Calculations on P on Zn's site in wurtzite ZnO [P63mc] (charge +3) with HSE06 (partly with r²SCAN force constants) + T-matrix (remark: not checked against measurements; the defect's scattering is probably a little low; a weak resonance can come from the cell's size) yield a resonance frequency for phonon scattering of 1.9 THz.
Calculations on the gas-phase reaction InF2Br⁻ → InFBr + F⁻ with ωB97M-V//ωB97X-D3(BJ) (remark: not checked against measurements) yield a dissociation energy at 0 K of 3.52 eV.